Crystal & System & Theory & Remark & Result \\
\hline
Au_6 on a bare (110)-oriented rutile TiO2 substrate & most favorable adsorption geometry found, cluster unreacted with the surface & rev-vdW-DF2 & the same calculation in r2SCAN+rVV10 missed its lab check; depends on the slab's thickness & energy gain per atom on clustering of isolated adatoms (positive if clustering is favourable) 1.51 eV; ΔE for detaching one adatom to infinite separation on the surface 1.68 eV; formation energy per metal atom (reference: bulk metal) 1.10 eV; E_bind per atom, free-atom reference (positive = stable) 2.27 eV; energy cost of dividing into two surface-bound clusters with 4 and 2 atoms 0.80 eV; energy cost of dividing into two surface-bound clusters with 3 and 3 atoms 1.40 eV \\
Bi_5 cluster on W(110) with a 1/2 ML (2×1) O overlayer in threefold hollows & most favorable adsorption geometry found, cluster unreacted with the surface & GGA-PBEsol & the same calculation in r2SCAN+rVV10 missed its lab check; the flat form isn't level & energy gain per atom on clustering of isolated adatoms (positive if clustering is favourable) -0.22 eV; E_bind per atom, free-atom reference (positive = stable) 3.12 eV; energy cost of dividing into two surface-bound clusters with 3 and 2 atoms -0.99 eV \\
a 2-atom In cluster on Ag(111) & lowest form found, unreacted with the surface & GGA-PBEsol & the same calculation in r2SCAN+rVV10 missed its lab check & energy gain per atom on clustering of isolated adatoms (positive if clustering is favourable) 0.10 eV; ΔE for detaching one adatom to infinite separation on the surface 0.20 eV; E_bind per atom, free-atom reference (positive = stable) 2.61 eV \\
a 5-atom In cluster on bare Ge(100), with buckled dimers (p(2×2)) & lowest form found, unreacted with the surface & rev-vdW-DF2 & the same calculation in r2SCAN+rVV10 missed its lab check; a cluster changed between flat and heaped in this method; the flat form isn't level & energy gain per atom on clustering of isolated adatoms (positive if clustering is favourable) 0.12 eV; E_bind per atom, free-atom reference (positive = stable) 2.57 eV; energy cost of dividing into two surface-bound clusters with 3 and 2 atoms 0.22 eV \\
3-atom manganese cluster supported on bare β-Mo2N(001) & most favorable adsorption geometry found, cluster unreacted with the surface & RPBE & the same calculation in r2SCAN+rVV10 missed its lab check; rests on an intact structure that is metastable against reacting with the surface & energy gain per atom on clustering of isolated adatoms (positive if clustering is favourable) 0.24 eV; ΔE for detaching one adatom to infinite separation on the surface 0.55 eV; E_bind per atom, free-atom reference (positive = stable) 2.51 eV \\
a 4-atom Mn cluster on Pt(111) & lowest form found, unreacted with the surface & r2SCAN+rVV10 & this method missed its lab check; the program warned about an electronic state & energy gain per atom on clustering of isolated adatoms (positive if clustering is favourable) -0.10 eV; ΔE for detaching one adatom to infinite separation on the surface -0.21 eV; E_bind per atom, free-atom reference (positive = stable) 4.17 eV; energy cost of dividing into two surface-bound clusters with 2 and 2 atoms -0.05 eV \\
palladium cluster (n = 3) on a monolayer MoTe2 support & most favorable adsorption geometry found, cluster unreacted with the surface & rev-vdW-DF2 & the same calculation in r2SCAN+rVV10 missed its lab check; a much lower form may have been missed; rests on an intact structure that is metastable against reacting with the surface & energy gain per atom on clustering of isolated adatoms (positive if clustering is favourable) 0.14 eV; ΔE for detaching one adatom to infinite separation on the surface 0.54 eV; formation energy per metal atom (reference: bulk metal) 1.37 eV; E_bind per atom, free-atom reference (positive = stable) 2.66 eV \\
Ta_4/β-Si3N4(10-10) with surface NH2 and NH densities of 4.5 and 4.5 nm⁻², respectively & most favorable adsorption geometry found, cluster unreacted with the surface & r2SCAN+rVV10 & this method missed its lab check; may include a change of the surface itself; rests on an intact structure that is metastable against reacting with the surface & energy gain per atom on clustering of isolated adatoms (positive if clustering is favourable) 2.98 eV; ΔE for detaching one adatom to infinite separation on the surface 4.25 eV; formation energy per metal atom (reference: bulk metal) 3.41 eV; E_bind per atom, free-atom reference (positive = stable) 4.89 eV; energy cost of dividing into two surface-bound clusters with 2 and 2 atoms 5.72 eV \\
a 6-atom Pd cluster on bare TaC(100) & lowest form found, unreacted with the surface & r2SCAN+rVV10 & this method missed its lab check & energy gain per atom on clustering of isolated adatoms (positive if clustering is favourable) 0.55 eV; ΔE for detaching one adatom to infinite separation on the surface 0.72 eV; E_bind per atom, free-atom reference (positive = stable) 4.17 eV; energy cost of dividing into two surface-bound clusters with 4 and 2 atoms 0.72 eV; energy cost of dividing into two surface-bound clusters with 3 and 3 atoms 0.98 eV \\
2-atom Nb nanocluster on a single-layer 1T-HfS2 nanosheet & most favorable adsorption geometry found, cluster unreacted with the surface & rev-vdW-DF2 & the same calculation in r2SCAN+rVV10 missed its lab check & energy gain per atom on clustering of isolated adatoms (positive if clustering is favourable) -0.04 eV; ΔE for detaching one adatom to infinite separation on the surface -0.08 eV; formation energy per metal atom (reference: bulk metal) 2.16 eV \\
Sb_3 cluster on Mo(110) with a 1/2 ML (2×1) O overlayer in threefold hollows & energetically lowest form found, including reactive binding to the surface & r2SCAN+rVV10 & this method missed its lab check; it reacts with the surface, and a lower structure may well be missing & energy gain per atom on clustering of isolated adatoms (positive if clustering is favourable) 0.42 eV; E_bind per atom, free-atom reference (positive = stable) 3.72 eV \\
cluster of 4 Pd atoms on freestanding single-layer MoS2 with one S vacancy per 16 top-layer S sites & most favorable adsorption geometry found, cluster unreacted with the surface & GGA-PBEsol & the same calculation in r2SCAN+rVV10 missed its lab check; each separated part has a vacancy of its own; the flat form isn't level & energy gain per atom on clustering of isolated adatoms (positive if clustering is favourable) -1.12 eV; ΔE for detaching one adatom to infinite separation on the surface -1.25 eV; energy cost of dividing into two surface-bound clusters with 2 and 2 atoms -1.01 eV \\
cluster of 5 Re atoms on the bare AlN(10-10) surface & most favorable adsorption geometry found, cluster unreacted with the surface & GGA-PBEsol & the same calculation in r2SCAN+rVV10 missed its lab check; a larger cell may hold a lower, longer shape & energy gain per atom on clustering of isolated adatoms (positive if clustering is favourable) 2.60 eV; ΔE for detaching one adatom to infinite separation on the surface 3.32 eV; formation energy per metal atom (reference: bulk metal) 2.78 eV; E_bind per atom, free-atom reference (positive = stable) 6.01 eV; energy cost of dividing into two surface-bound clusters with 3 and 2 atoms 3.36 eV \\
Rh(111)-supported Fe6 cluster & most favorable adsorption geometry found, cluster unreacted with the surface & GGA-PBEsol & the same calculation in r2SCAN+rVV10 missed its lab check & energy gain per atom on clustering of isolated adatoms (positive if clustering is favourable) 0.33 eV; ΔE for detaching one adatom to infinite separation on the surface 0.45 eV; formation energy per metal atom (reference: bulk metal) 0.63 eV; E_bind per atom, free-atom reference (positive = stable) 5.03 eV; energy cost of dividing into two surface-bound clusters with 4 and 2 atoms 0.84 eV; energy cost of dividing into two surface-bound clusters with 3 and 3 atoms 0.75 eV \\
cluster of 5 Sb atoms on the bare MgO(100) surface & most favorable adsorption geometry found, cluster unreacted with the surface & rev-vdW-DF2 & the same calculation in r2SCAN+rVV10 missed its lab check & energy gain per atom on clustering of isolated adatoms (positive if clustering is favourable) 1.72 eV; ΔE for detaching one adatom to infinite separation on the surface 1.11 eV; E_bind per atom, free-atom reference (positive = stable) 2.42 eV; energy cost of dividing into two surface-bound clusters with 3 and 2 atoms 1.55 eV \\
cluster of 4 tantalum atoms on a silanized, (101)-oriented α-cristobalite SiO2 substrate with 2.4 trimethylsilyloxy and 2.4 OH groups per square nanometre & most favorable adsorption geometry found, cluster unreacted with the surface & rev-vdW-DF2 & the same calculation in r2SCAN+rVV10 missed its lab check; an atom lies within the surface; may include a change of the surface itself; includes the cost of raising sunken adatoms to the surface; rests on an intact structure that is metastable against reacting with the surface & energy gain per atom on clustering of isolated adatoms (positive if clustering is favourable) 4.02 eV; ΔE for detaching one adatom to infinite separation on the surface 5.84 eV \\
Ru_6/NH-TiN(111) (full NH layer on the next N sites) & most favorable adsorption geometry found, cluster unreacted with the surface & r2SCAN+rVV10 & this method missed its lab check; the intact adatom is only metastable; rests on an intact structure that is metastable against reacting with the surface; an idealized termination & energy gain per atom on clustering of isolated adatoms (positive if clustering is favourable) 0.95 eV; ΔE for detaching one adatom to infinite separation on the surface 1.77 eV \\
Zn_2/Si(100)-p(2×2), clean, asymmetric dimers & most favorable adsorption geometry found, cluster unreacted with the surface & rev-vdW-DF2 & the same calculation in r2SCAN+rVV10 missed its lab check & energy gain per atom on clustering of isolated adatoms (positive if clustering is favourable) 0.01 eV; ΔE for detaching one adatom to infinite separation on the surface 0.02 eV; formation energy per metal atom (reference: bulk metal) 0.02 eV; E_bind per atom, free-atom reference (positive = stable) 1.08 eV \\
Zn_4 on bare wz-ZnO(10-10) & most favorable adsorption geometry found, cluster unreacted with the surface & r2SCAN+rVV10 & this method missed its lab check & energy gain per atom on clustering of isolated adatoms (positive if clustering is favourable) 0.07 eV; ΔE for detaching one adatom to infinite separation on the surface 0.42 eV; formation energy per metal atom (reference: bulk metal) 0.53 eV; E_bind per atom, free-atom reference (positive = stable) 1.16 eV; energy cost of dividing into two surface-bound clusters with 2 and 2 atoms 0.54 eV \\
Sn_3 on bare CoSi2(111) terminated by a Si-Co-Si trilayer & most favorable adsorption geometry found, cluster unreacted with the surface & RPBE & the same calculation in r2SCAN+rVV10 missed its lab check & energy gain per atom on clustering of isolated adatoms (positive if clustering is favourable) -0.56 eV; ΔE for detaching one adatom to infinite separation on the surface -0.38 eV; E_bind per atom, free-atom reference (positive = stable) 3.30 eV \\
gold cluster (n = 2) on a monolayer MoSe2 support & most favorable adsorption geometry found, cluster unreacted with the surface & HSE06+D3(BJ)//r2SCAN+rVV10 & the same calculation in r2SCAN+rVV10 missed its lab check & energy gain per atom on clustering of isolated adatoms (positive if clustering is favourable) 0.82 eV; ΔE for detaching one adatom to infinite separation on the surface 1.63 eV; E_bind per atom, free-atom reference (positive = stable) 1.84 eV \\
Bi_3 on α-Al2O3(0001) with 15.3 μ-OH per nm² (hydroxylated surface) & most favorable adsorption geometry found, cluster unreacted with the surface & rev-vdW-DF2 & the same calculation in r2SCAN+rVV10 missed its lab check; the flat form isn't level & energy gain per atom on clustering of isolated adatoms (positive if clustering is favourable) 1.51 eV; ΔE for detaching one adatom to infinite separation on the surface 2.07 eV; E_bind per atom, free-atom reference (positive = stable) 2.04 eV \\
Sb_5 on OH-covered monoclinic HfO2(-111) (terminal OH: 2.3 nm⁻², bridging OH: 2.3 nm⁻²) & most favorable adsorption geometry found, cluster unreacted with the surface & r2SCAN+rVV10 & this method missed its lab check & energy gain per atom on clustering of isolated adatoms (positive if clustering is favourable) 1.45 eV; ΔE for detaching one adatom to infinite separation on the surface 0.97 eV; E_bind per atom, free-atom reference (positive = stable) 2.35 eV; energy cost of dividing into two surface-bound clusters with 3 and 2 atoms 1.21 eV \\
a 5-atom Sb cluster on bare InP(110) & lowest form found, unreacted with the surface & rev-vdW-DF2 & the same calculation in r2SCAN+rVV10 missed its lab check & energy gain per atom on clustering of isolated adatoms (positive if clustering is favourable) 0.71 eV; ΔE for detaching one adatom to infinite separation on the surface 0.47 eV; E_bind per atom, free-atom reference (positive = stable) 2.89 eV; energy cost of dividing into two surface-bound clusters with 3 and 2 atoms 1.40 eV \\